Simulation summary

antiperovskite La3AlN in Pm-3m by r2SCAN+rVV10 => N(EF) 0.46 per eV per atom
CaAu6Zn3 in P1 by DFT-r2SCAN => (ρλ)_max (worst transport axis) 17.2 ×10⁻¹⁶ Ω m²
Na2VCl5 in C2/m by r2SCAN+U+rVV10 => 3d-projected electron count per V site in the occupied bands 3.3, VBM-referenced center of mass of the occupied V 3d partial DOS -1.85 eV, 3p-projected electron count per Cl site in the occupied bands 5.6, VBM-referenced center of mass of the occupied Cl 3p partial DOS -2.11 eV
Ta2V3Mn in R-3m by DFT-r2SCAN => E_form -0.19 eV/atom
Ba2Au4Ga3Al in P-4m2 by DFT-r2SCAN => theoretical energy band gap 0.00 eV
Pd9PtZn2 in P4/mmm by DFT-r2SCAN => mean atoms-in-molecules (AIM) charge on Pd -0.10 e, mean atoms-in-molecules (AIM) charge on Pt -0.23 e, mean atoms-in-molecules (AIM) charge on Zn 0.58 e
C16H12F4N2 in P2_1/c by r2SCAN+rVV10 => energy spacing of the two uppermost valence bands 0.00 eV
LaYPS in R3m by DFT-r2SCAN => EFG Vzz (P) 0.50 ×10²¹ V/m², asymmetry parameter of the electric field gradient at P 0.00, EFG Vzz (S) -0.82 ×10²¹ V/m², asymmetry parameter of the electric field gradient at S 0.00, S NQCC (absolute value) 1.37 MHz, max. NQR freq. (S) 0.684 MHz
Pd6Zn5In in Cmmm by DFT-r2SCAN => EFG Vzz (In) -6.72 ×10²¹ V/m², asymmetry parameter of the electric field gradient at In 0.16, In NQCC (absolute value) 125 MHz, max. NQR freq. (In) 20.9 MHz
Ba2AgZn2Al in Ibam by DFT-r2SCAN => mean atoms-in-molecules (AIM) charge on Ba 1.06 e, mean atoms-in-molecules (AIM) charge on Ag -0.52 e, mean atoms-in-molecules (AIM) charge on Zn -0.95 e, mean atoms-in-molecules (AIM) charge on Al 0.29 e
Mg2Cu5Zn5 in Pmmm by DFT-r2SCAN => ε2^inter(0.5 eV) 39, ε2^inter(0.75 eV) 47, ε2^inter(1 eV) 37, ε2^inter(1.25 eV) 26, ε2^inter(1.5 eV) 23, ε2^inter(2 eV) 15
CrTiTaO6 in P-31c by r2SCAN+U => ⟨μ_spin(Cr)⟩ including induced moments 3 μB
YPdZn4 in Cmcm by DFT-r2SCAN => plasma frequency 4.94 eV, Fermi-surface rms average of vF 5.89 ×10⁵ m/s, ρλ 12.6 ×10⁻¹⁶ Ω m², minimum plasma energy ħω_p 4.21 eV, ħω_p (max) 5.95 eV, ρλ product along the best axis 8.86 ×10⁻¹⁶ Ω m²
Nb2CSb2 in R-3m by r2SCAN+rVV10 => 5p-projected electron count per Sb site in the occupied bands 3.2, antimony 5p band centre (filled states only, Fermi level at zero) -3.01 eV
Sr3S2Cl2 in C2/m by r2SCAN+rVV10 => b-axis hole mass mh,b 1.4 mₑ, effective hole mass parallel to a 1.7 mₑ
UCl3F in C2/m by r2SCAN+rVV10 => EFG Vzz (F) 3.86 ×10²¹ V/m², asymmetry parameter of the electric field gradient at F 0.36
VRhSn in F-43m by DFT-r2SCAN => DOS effective mass md* of the conduction band 1.1 mₑ, CB effective density of states at room temperature 3e+19 cm^-3, E_CB2 − E_CB1 0.51 eV, hole effective mass mp* 1.3 mₑ, mh* (DOS) 7.1 mₑ, VB effective density of states at room temperature 4.7e+20 cm^-3
LiCrPO4 in P2_1/m by r2SCAN+SOC => orbital moment of Cr with magnetisation in the [0.94 0 1] direction -0.023 μB, Cr orbital magnetic moment (spin quantization axis along b) -0.024 μB
C15H17N3O5 in P21 by r2SCAN+rVV10 shifted to the HSE06 gap => refractive index at 589 nm at 43° to the c axis 1.57, n (E ∥ b, λ = 589 nm) 1.67, 589 nm refractive index along an indicatrix axis inclined at 25° to a 1.84
Mg2In3Ga in Pmm2 by DFT-r2SCAN => 5s-projected electron count per In site in the occupied bands 1.3, indium 5s band centre (filled states only, Fermi level at zero) -5.25 eV, 5p-projected electron count per In site in the occupied bands 2.3, indium 5p band centre (filled states only, Fermi level at zero) -3.10 eV, 4s-projected electron count per Ga site in the occupied bands 1.4, gallium 4s band centre (filled states only, Fermi level at zero) -5.93 eV
ScIrZn2 in I4/mmm by DFT-r2SCAN => real part of the relative permittivity at 633 nm 15, imaginary relative permittivity (2nk) at 633 nm 14
RbKSe5 in Cm by r2SCAN+SOC => spin-splitting energy ΔE (VB) 0.00 meV, conduction band spin-splitting energy 13 meV
Ca2Cu4Sn3Ge in P-4m2 by DFT-r2SCAN => real part of the relative permittivity at 633 nm -7.7, imaginary relative permittivity (2nk) at 633 nm 7.7
Hf5Sn2C3 in R-3m by DFT-r2SCAN => carbon 2p band centre (filled states only, Fermi level at zero) -3.82 eV